{"formula": "Ni7Sn", "sg": "No. 225", "case": "neutral nitrogen at an interstitial site, supercell size: 32 atoms", "xc": "r2SCAN+rVV10", "DOS near E_F (about ±0.4 eV) [states/eV per atom]": 0.945, "spin polarization near the Fermi level [%]": -52.35, "net spin magnetisation per cell [μ_B]": 10.77, "largest local spin magnetic moment μ_spin [μ_B]": 0.881}
{"formula": "D024 TiPd3", "sg": "No. 194", "case": "gold incorporated on the palladium sublattice (site 1 of 2), 8.33% Au substitution", "xc": "r2SCAN+SOC", "DOS near E_F (about ±0.4 eV) [states/eV per atom]": 0.622}
{"formula": "Pd6Cu5Ge", "sg": "No. 71", "case": "neutral copper monovacancy (next to 8 Pd), supercell size: 24 atoms", "xc": "optPBE-vdW", "DOS near E_F (about ±0.4 eV) [states/eV per atom]": 0.298}
{"formula": "HfW2RuO8", "sg": "Cmm2", "case": "Cl substituting for O (site 1 of 4), 1 in 16", "xc": "PBEsol", "DOS near E_F (about ±0.4 eV) [states/eV per atom]": 0.376}
{"formula": "CaAuZn2Ge", "sg": "No. 107", "case": "neutral germanium antisite on the gold site, supercell size: 25 atoms", "xc": "PBEsol", "DOS near E_F (about ±0.4 eV) [states/eV per atom]": 0.312}
{"formula": "Hf3ZrSb2As2", "sg": "P3m1", "case": "neutral As vacancy (next to 3 Hf and 3 Zr), 32-atom cell", "xc": "HSE06", "DOS near E_F (about ±0.4 eV) [states/eV per atom]": 0.385}
{"formula": "ordered WVS2.5Te1.5", "sg": "No. 156", "case": "antimony incorporated on the tungsten sublattice (next to 6 Te), 1-in-6 replacement", "xc": "r2SCAN+rVV10", "DOS near E_F (about ±0.4 eV) [states/eV per atom]": 0.382, "spin polarization near the Fermi level [%]": -5.20, "net spin magnetisation per cell [μ_B]": 5.848, "largest local spin magnetic moment μ_spin [μ_B]": 1.111}
{"formula": "IrNiCuGa3", "sg": "P4mm", "xc": "PBEsol", "DOS near E_F (about ±0.4 eV) [states/eV per atom]": 0.320}
{"formula": "fcc Rh", "case": "substitutional vanadium atom, 12.5% V substitution", "xc": "PBEsol+SOC", "DOS near E_F (about ±0.4 eV) [states/eV per atom]": 1.095}
{"formula": "Sc5Se4S", "sg": "I4/m", "case": "Cl substituting for Se, 1 in 12", "xc": "vdW-DF2", "DOS near E_F (about ±0.4 eV) [states/eV per atom]": 0.603}
{"formula": "Heusler MnCo2Ge", "xc": "HSE06", "DOS near E_F (about ±0.4 eV) [states/eV per atom]": 0.371, "spin polarization near the Fermi level [%]": -8.42, "largest local spin magnetic moment μ_spin [μ_B]": 3.569, "measured": "ordered moment 3.6 μB (L21, for Mn)"}
{"formula": "La4RhAg3", "sg": "No. 25", "xc": "PBEsol", "DOS near E_F (about ±0.4 eV) [states/eV per atom]": 0.912}
{"formula": "A15 V3Au", "case": "sodium incorporated on the gold sublattice, 1-in-8 replacement", "xc": "HSE06", "DOS near E_F (about ±0.4 eV) [states/eV per atom]": 0.830}
{"formula": "Ti2Ni", "sg": "No. 227", "case": "tin incorporated on the nickel sublattice, 1-in-8 replacement", "xc": "HISS", "DOS near E_F (about ±0.4 eV) [states/eV per atom]": 0.416}
{"formula": "Co", "sg": "Fm-3m", "case": "Re substituting for Co, 1 in 27", "xc": "WC", "DOS near E_F (about ±0.4 eV) [states/eV per atom]": 1.306, "spin polarization near the Fermi level [%]": -41.46, "net spin magnetisation per cell [μ_B]": 36.32, "largest local spin magnetic moment μ_spin [μ_B]": 1.593}
{"formula": "Sr2Rh5Zn5", "sg": "Pmmm", "xc": "SOGGA", "DOS near E_F (about ±0.4 eV) [states/eV per atom]": 0.657}
{"formula": "SrHfZr2N4", "sg": "No. 160", "case": "neutral hafnium monovacancy, supercell size: 32 atoms", "xc": "PBEsol", "DOS near E_F (about ±0.4 eV) [states/eV per atom]": 0.184}
{"formula": "Ca2Ir4ZnGe3", "sg": "C222", "case": "Si substituting for Ge (5-fold site), 1 in 9", "xc": "PBEsol", "DOS near E_F (about ±0.4 eV) [states/eV per atom]": 0.372}
{"formula": "Y6ZnTe2", "sg": "No. 189", "case": "neutral yttrium monovacancy (11-fold site), supercell size: 27 atoms", "xc": "PBEsol", "DOS near E_F (about ±0.4 eV) [states/eV per atom]": 1.099}
{"formula": "ordered ScHf0.75Zr0.25N2", "sg": "No. 166", "xc": "optB88-vdW", "DOS near E_F (about ±0.4 eV) [states/eV per atom]": 0.232}
{"formula": "Sn2Ge5C", "sg": "Pm", "case": "neutral Sn interstitial, 32-atom cell", "xc": "vdW-DF2", "DOS near E_F (about ±0.4 eV) [states/eV per atom]": 0.230}
{"formula": "IrO2", "sg": "No. 136", "case": "selenium incorporated on the iridium sublattice, 6.25% Se substitution", "xc": "BEEF-vdW", "DOS near E_F (about ±0.4 eV) [states/eV per atom]": 0.513}
{"formula": "Ag4Al3", "sg": "No. 1", "xc": "LDA", "DOS near E_F (about ±0.4 eV) [states/eV per atom]": 0.306}
{"formula": "W", "sg": "No. 229", "case": "substitutional lead atom, 1-in-54 replacement", "xc": "MS0", "remark": "doubtful", "DOS near E_F (about ±0.4 eV) [states/eV per atom]": 0.516}